Calculations on orthorhombic Ta2CoB2 (112) (space group Immm, No. 71) with DFT (r2SCAN) yield a surface energy of 3.25 J m-2.
Calculations on tetragonal Li2AgF6 (101) (space group P42/mnm, No. 136) with DFT (r2SCAN) yield a surface energy of 0.30 J m-2.
Calculations on hexagonal ThSi2 (10-11) (space group P6/mmm, No. 191) with DFT (r2SCAN) yield a surface energy of 0.97 J m-2.
Calculations on sulvanite Cu3NbS4 (100) with r2SCAN+rVV10 (remark: may be polar) yield a surface energy of 0.84 J m-2.
With DFT (r2SCAN), we obtain for D019 WCo3 (20-21) (space group P63/mmc, No. 194) a surface energy of 2.99 J m-2.
With DFT (r2SCAN), we obtain for orthorhombic Pd3Cu5 (001) (space group Cmmm, No. 65) a surface energy of 1.71 J m-2.
Calculations on monoclinic SrSi7N10 (010) (space group Pc, No. 7) with r2SCAN+rVV10 yield a surface energy of 2.36 J m-2.
With DFT (r2SCAN), we obtain for the (210) surface of WSi (space group P213) a surface energy of 2.53 J m-2.